bare CoSi2(111), ending in a Si-Co-Si trilayer, C atom (bonded to 3 H and C; C-C 1.54 Å) of intact adsorbed AlEt3, coverage 0.91 per nm² by r2SCAN+rVV10 (remark: at best metastable, as a reacted form is lower) → bond length C-H 1.09 Å, height above the adsorbate-free surface's top heavy atom 2.7 Å
gas-phase dissociative electron attachment e⁻ + CF3COMe → CF3⁻ + CH3CO, parent molecule: 1,1,1-trifluoroacetone by B2GP-PLYP-D3(BJ)//ωB97X-D3(BJ) (remark: not checked against measurements) → thermochemical threshold energy at 0 K 1.82 eV